* clean (0001) surface of ruthenium, surface Ru atom (bonded to 9 Ru, and to Cl of the adsorbate; level with the adsorbate-free surface's top heavy atom; one of 6 alike) beside reacted InCl3 (split into ClIn (on Ru) and 2 × Cl (on Ru)), coverage 0.99 × 10¹⁴ cm⁻²: r2SCAN ΔSCF on r2SCAN+rVV10 geometries (remark: its lab check passed, but had no case like this; other products may be lower) BE(Ru 3d5/2) relative to the Fermi edge with single-line experimental calibration 279.73 eV, ΔE_B(Ru 3d5/2) relative to the substrate line -0.27 eV, initial-state component of the Ru 3d5/2 binding energy shift with respect to the substrate line -0.21 eV, final-state contribution to the Ru 3d5/2 core-level shift relative to the substrate peak -0.06 eV
* bare (110) face of RuAl, surface Ru atom (bonded to 6 Al and 4 Ru, and to C of the adsorbate; 0.1 Å above the adsorbate-free surface's top heavy atom) beside intact adsorbed CO, coverage 1.00 × 10¹⁴ cm⁻²: RPBE ΔSCF on r2SCAN+rVV10 geometries (remark: its lab check passed, but had no case like this; its calibration, in a metal, may not carry over) BE(Ru 3d5/2) relative to the Fermi edge with single-line experimental calibration 279.25 eV
* β-Si3N4(0001) (6.0 NH2/nm², 6.0 NH/nm²), Ru atom (in C8H8O2Ru; bonded to 6 C, and to N of the surface) of the adsorbed product of the step Ru(chd)(CO)3 → Ru(chd)(CO)2* + CO (chd = 1,3-cyclohexadiene), coverage 0.67 × 10¹⁴ cm⁻²: HSE06 ΔSCF on r2SCAN+rVV10 geometries (remark: its lab check passed, but had no case like this; its calibration, in a metal, may not carry over; the product may have lower forms; less sure for a transition metal in a compound) Ru 3d5/2 core ionization energy (relative to the vacuum level of the surface with no adsorbate, calibrated using one experimental peak) 284.89 eV